Simulation summary

We ran DFT-LDA on In2PbF4 [I4/mmm] and found that its bulk modulus is 38 GPa.

We ran DFT-LDA on K2AgF3 (potassium silver fluoride) [P-3m1] and found that its electron effective mass is 0.64 electron masses.